compound  case  theory  remark  result
the reaction CH3OH* → CH2OH* + H* on Mo(110) precovered with 8.0 O per nm²  1.12 nm² cell  harmonic transition-state theory on optB88-vdW//rev-vdW-DF2  the same calculation in rev-vdW-DF2 missed its lab check on clean surfaces' barriers  log10 of the forward rate constant in s⁻¹ (200 °C) 0.3; log10 of the forward rate constant in s⁻¹ (300 °C) 2.4; log10 of the forward rate constant in s⁻¹ (400 °C) 3.8; log10 of the backward rate constant in s⁻¹ (300 °C, per site at unit coverages) 3.1
CH₃CHCH₂(ads) → CH₃CCH₂(ads) + H(ads) on Al/Cu-terminated θ-CuAl₂(101)  -  harmonic transition-state theory on r2SCAN+rVV10//rev-vdW-DF2  the same calculation in rev-vdW-DF2 missed its lab check on barriers  log10 of the forward rate constant in s⁻¹ (200 °C) 3.9; log10 of the forward rate constant in s⁻¹ (300 °C) 5.5; log10 of the forward rate constant in s⁻¹ (400 °C) 6.7; log10 of the backward rate constant in s⁻¹ (300 °C, per site at unit coverages) 1.2; log10 of the reaction probability per collision from the gas (300 °C) -7.7
the reaction CH3C(CH2)CH3* → CH3C(CH2)CH2* + H* on Al-terminated NiAl(100)  -  harmonic transition-state theory on optB88-vdW//rev-vdW-DF2  the same calculation in rev-vdW-DF2 missed its lab check on barriers  log10 of the forward rate constant in s⁻¹ (200 °C) 2.3; log10 of the forward rate constant in s⁻¹ (300 °C) 4.0; log10 of the forward rate constant in s⁻¹ (400 °C) 5.3; log10 of the backward rate constant in s⁻¹ (300 °C, per site at unit coverages) -0.4; log10 of the reaction probability per collision from the gas (300 °C) 0.0
the reaction chd* → cyclo[CH2CHCHCHCHCH]* + H* on Rh(111) precovered with 1.9 (EtCp) per nm²  1.57 nm² cell, chd: 1,3-cyclohexadiene  harmonic transition-state theory on r2SCAN+rVV10//rev-vdW-DF2  the same calculation in rev-vdW-DF2 missed its lab check on clean surfaces' barriers; the slab's lower magnetic state isn't used; may be too fast, as any rise to the separated fragments isn't counted  log10 of the forward rate constant in s⁻¹ (200 °C) 11.0; log10 of the forward rate constant in s⁻¹ (300 °C) 11.4; log10 of the forward rate constant in s⁻¹ (400 °C) 11.7
surface dissociation step SiH₂F* + * → SiHF* + H* on Co/Si-terminated CoSi₂(110)  -  harmonic transition-state theory on r2SCAN+rVV10//rev-vdW-DF2  the same calculation in rev-vdW-DF2 missed its lab check on barriers  log10 of the forward rate constant in s⁻¹ (200 °C) 12.0; log10 of the forward rate constant in s⁻¹ (300 °C) 12.2; log10 of the forward rate constant in s⁻¹ (400 °C) 12.4; log10 of the backward rate constant in s⁻¹ (300 °C, per site at unit coverages) 12.0
decomposition of surface-bound CH₃N(C)CH₂CNC to surface-bound CH₃N(C)CHCNC and hydrogen adatom on Co(0001)  -  harmonic transition-state theory on r2SCAN+rVV10//rev-vdW-DF2  the same calculation in rev-vdW-DF2 missed its lab check on barriers; its magnetic state may differ from rev-vdW-DF2's  log10 of the forward rate constant in s⁻¹ (200 °C) 4.4; log10 of the forward rate constant in s⁻¹ (300 °C) 5.8; log10 of the forward rate constant in s⁻¹ (400 °C) 6.8; log10 of the backward rate constant in s⁻¹ (300 °C, per site at unit coverages) 1.5
the reaction ScCp3* → ScCp2* + (Cp)* on Al/Sc-terminated Al3Sc(111) precovered with 6.9 H per nm²  2.03 nm² cell  harmonic transition-state theory on RPBE//rev-vdW-DF2  the surface itself rearranges; the search may have missed a lower arrangement of the layer; only an estimate, as no saddle converged; may be too fast, as any rise to the separated fragments isn't counted  log10 of the forward rate constant in s⁻¹ (200 °C) 5.4; log10 of the forward rate constant in s⁻¹ (300 °C) 6.6; log10 of the forward rate constant in s⁻¹ (400 °C) 7.5
the reaction CH3CH2OH* + F* → CH3CH2O* + HF* on Ru(0001) precovered with 11.8 F per nm²  1.02 nm² cell  harmonic transition-state theory on r2SCAN+rVV10//rev-vdW-DF2  the same calculation in rev-vdW-DF2 missed its lab check on clean surfaces' barriers  log10 of the forward rate constant in s⁻¹ (200 °C, per site at unit coverages) 1.6; log10 of the forward rate constant in s⁻¹ (300 °C, per site at unit coverages) 3.7; log10 of the forward rate constant in s⁻¹ (400 °C, per site at unit coverages) 5.1
ligand elimination from Ti(CH₃CH(CH₃)O)4* to Ti(CH₃CH(CH₃)O)3* + CH₃CH(CH₃)O* on the I-covered (4.4 per nm²) Si-terminated (111) face of C54-TiSi₂  1.82 nm² cell  harmonic transition-state theory on r2SCAN+rVV10//rev-vdW-DF2  the same calculation in rev-vdW-DF2 missed its lab check on clean surfaces' barriers; the surface itself rearranges; the layer rearranges into a higher form than its reference, and a lower one may exist; only an estimate, as no saddle converged; may be too fast, as any rise to the separated fragments isn't counted  log10 of the forward rate constant in s⁻¹ (200 °C) -0.7; log10 of the forward rate constant in s⁻¹ (300 °C) 1.0; log10 of the forward rate constant in s⁻¹ (400 °C) 2.2
reaction HfCp(NH)* → Hf(Cp)* + NH* on Hf/N-terminated HfN(100)  -  harmonic transition-state theory on optB88-vdW//rev-vdW-DF2  the same calculation in rev-vdW-DF2 missed its lab check on barriers  log10 of the forward rate constant in s⁻¹ (200 °C) -12.3; log10 of the forward rate constant in s⁻¹ (300 °C) -7.9; log10 of the forward rate constant in s⁻¹ (400 °C) -4.8; log10 of the backward rate constant in s⁻¹ (300 °C, per site at unit coverages) 9.1
elementary step CH₃(ads) → CH₂(ads) + H(ads) on RhAl(110) terminated by both Al and Rh, at CH₃ precoverage of 7.9 nm⁻²  1.01 nm² cell  harmonic transition-state theory on RPBE//rev-vdW-DF2  -  log10 of the forward rate constant in s⁻¹ (200 °C) 4.1; log10 of the forward rate constant in s⁻¹ (300 °C) 5.6; log10 of the forward rate constant in s⁻¹ (400 °C) 6.7; log10 of the backward rate constant in s⁻¹ (300 °C, per site at unit coverages) 7.1
reaction Ir(hfac)(CO)2* → Ir(CO)2* + hfac* on Ir(111) precovered with 4.3 C2H5 per nm²  1.61 nm² cell, hfac: hexafluoroacetylacetonate  harmonic transition-state theory on r2SCAN+rVV10//rev-vdW-DF2  the same calculation in rev-vdW-DF2 missed its lab check on clean surfaces' barriers; the barrier may be too high, as the path starts above the reactants' lowest state; may be too fast, as any rise to the separated fragments isn't counted  log10 of the forward rate constant in s⁻¹ (200 °C) -8.0; log10 of the forward rate constant in s⁻¹ (300 °C) -4.5; log10 of the forward rate constant in s⁻¹ (400 °C) -2.0
surface reaction cyclo[CH₂CH₂CH₂CH₂CH₂CH₂](ads) → cyclo[CH₂CH₂CH₂CH₂CH₂CH](ads) + H(ads) on RuAl(110) with mixed Al/Ru termination  -  harmonic transition-state theory on rev-vdW-DF2  this method missed its lab check on barriers  log10 of the forward rate constant in s⁻¹ (200 °C) 6.6; log10 of the forward rate constant in s⁻¹ (300 °C) 7.7; log10 of the forward rate constant in s⁻¹ (400 °C) 8.5; log10 of the backward rate constant in s⁻¹ (300 °C, per site at unit coverages) 7.9; log10 of the reaction probability per collision from the gas (300 °C) -1.4
bond scission in Mo(HCl)(NH₂)Cl₄* to give Mo(NH₂)Cl₄* and HCl* on a β-Mo₂N(001) slab terminated by Mo and N atoms  -  harmonic transition-state theory on RPBE//rev-vdW-DF2  -  log10 of the forward rate constant in s⁻¹ (200 °C) 12.7; log10 of the forward rate constant in s⁻¹ (300 °C) 12.7; log10 of the forward rate constant in s⁻¹ (400 °C) 12.7; log10 of the backward rate constant in s⁻¹ (300 °C, per site at unit coverages) -3.6
the reaction CCC* → C2* + C* on Al/Cu-terminated η2-CuAl(001) (axes b < c < a)  -  harmonic transition-state theory on RPBE//rev-vdW-DF2  -  log10 of the forward rate constant in s⁻¹ (200 °C) 2.0; log10 of the forward rate constant in s⁻¹ (300 °C) 3.9; log10 of the forward rate constant in s⁻¹ (400 °C) 5.3; log10 of the backward rate constant in s⁻¹ (300 °C, per site at unit coverages) 2.4
reaction AlH3(N(CH3)3)* → AlH3* + N(CH3)3* on Al/Co-terminated CoAl(110) precovered with 6.6 Cl per nm²  0.91 nm² cell  harmonic transition-state theory on rev-vdW-DF2  this method missed its lab check on clean surfaces' barriers; the layer rearranges into a higher form than its reference, and a lower one may exist; no saddle was found on the path; may be too fast, as any rise to the separated fragments isn't counted  log10 of the forward rate constant in s⁻¹ (200 °C) 6.2; log10 of the forward rate constant in s⁻¹ (300 °C) 8.0; log10 of the forward rate constant in s⁻¹ (400 °C) 9.2
reaction Al(CH3)2(Cp)* → Al(CH3)2* + (Cp)* on Al-terminated D023-ZrAl3(110)  -  harmonic transition-state theory on RPBE//rev-vdW-DF2  the barrier may be far too high, as the path may not begin at the reactant's lowest pose  log10 of the forward rate constant in s⁻¹ (200 °C) 9.1; log10 of the forward rate constant in s⁻¹ (300 °C) 9.8; log10 of the forward rate constant in s⁻¹ (400 °C) 10.2; log10 of the backward rate constant in s⁻¹ (300 °C, per site at unit coverages) 4.5; log10 of the reaction probability per collision from the gas (300 °C) -8.6
splitting of H₂* into 2 H* on IrAl(110) terminated by both Al and Ir, with Cl precoverage of 8.8 per nm²  1.02 nm² cell  harmonic transition-state theory on optB88-vdW//rev-vdW-DF2  the same calculation in rev-vdW-DF2 missed its lab check on clean surfaces' barriers; the barrier may be too low, as DFT didn't follow the whole path  log10 of the forward rate constant in s⁻¹ (200 °C) -9.0; log10 of the forward rate constant in s⁻¹ (300 °C) -5.8; log10 of the forward rate constant in s⁻¹ (400 °C) -3.6; log10 of the reaction probability per collision from the gas (300 °C, if the layer doesn't block it) -17.2
reaction Co(iPr-amd)2* → Co(CH3CH(CH3)NC(CH3)NC(CH3)CH3)(iPr-amd)* + H* on Co/Si-terminated CoSi(100) precovered with 14.1 Si per nm²  1.56 nm² cell, iPr-amd: N,N'-diisopropylacetamidinate  harmonic transition-state theory on optB88-vdW//rev-vdW-DF2  the same calculation in rev-vdW-DF2 missed its lab check on clean surfaces' barriers; the surface itself rearranges; DFT didn't follow the whole path; may be too fast, as any rise to the separated fragments isn't counted  log10 of the forward rate constant in s⁻¹ (200 °C) -1.0; log10 of the forward rate constant in s⁻¹ (300 °C) 1.1; log10 of the forward rate constant in s⁻¹ (400 °C) 2.6; log10 of the reaction probability per collision from the gas (300 °C) 0.0
elementary step *SiHN(CH₃)₂ → *SiN(CH₃)₂ + *H on the Ni/Si-terminated (010) facet of NiSi in the cell setting with b < a < c  -  harmonic transition-state theory on RPBE//rev-vdW-DF2  -  log10 of the forward rate constant in s⁻¹ (200 °C) 11.7; log10 of the forward rate constant in s⁻¹ (300 °C) 12.3; log10 of the forward rate constant in s⁻¹ (400 °C) 12.7; log10 of the backward rate constant in s⁻¹ (300 °C, per site at unit coverages) 12.3
fragmentation of surface-bound SiH₃N(CH₃)₂ into N(CH₃)₂ and SiH₃ adsorbates on Si-terminated NiSi₂(111) after preadsorption of 15.6 × 10¹⁴ Ni atoms/cm²  1.15 nm² cell  harmonic transition-state theory on RPBE//rev-vdW-DF2  may be too fast, as any rise to the separated fragments isn't counted  log10 of the forward rate constant in s⁻¹ (200 °C) 1.6; log10 of the forward rate constant in s⁻¹ (300 °C) 3.6; log10 of the forward rate constant in s⁻¹ (400 °C) 5.0; log10 of the reaction probability per collision from the gas (300 °C) -6.3